| formula | case | functional | remark | ¹⁷O NMR quadrupolar coupling parameter C_Q [MHz] |
|---|---|---|---|---|
| low-density amorphous InGaZnO4 (5.53 g/cm³) | O atom (bonded to 3 In and 1 Zn at 2.05 to 2.15 Å), quenched, defect-free, sample ID 6 | LAK on r2SCAN geometries | such values missed their lab check; a learned potential made the glass | -2.77 |